r²SCAN+rVV10 run on monoclinic Cs4SBrF in #11 finished: electron effective mass mn* (density of states) = 0.47 m_e, 300 K effective density of conduction-band states NC = 8e+18 cm⁻³, energy difference between the first and second conduction bands = 0.95 eV, effective hole mass = 24 m_e, valence-band density-of-states effective mass = 17 m_e, hole effective density of states (Nv) at 300 K = 1.7e+21 cm⁻³
r2SCAN run on tetragonal SrCdBiH (strontium cadmium bismuth hydride) in #129 finished: compression modulus = 36 GPa